Calculated properties

gas-phase reaction Fe(CO)4(CNMe) → Fe(CO)4 + CNMe, CNMe: methyl isocyanide / ωB97M-V//PBE0-D3(BJ) (remark: this method missed its lab check; unsure, as CCSD(T) disagrees; a ground state's spin is unsure) / Gibbs free energy of reaction at 700 K and 1 bar: 28 kJ/mol
gas-phase reaction CuCp(NCMe) → CuCp + MeCN, NCMe: acetonitrile / ωB97M-V//PBE0-D3(BJ) (remark: this method missed its lab check; unsure, as CCSD(T) disagrees) / Gibbs free energy of reaction at 700 K and 1 bar: 34 kJ/mol